{"formula": "Cs2BaPb2Te4", "sg": "C2/m", "case": "+1.2% shear strain between [001] and [010]", "xc": "r2SCAN meta-GGA", "effective mass of electrons [mₑ]": 0.30}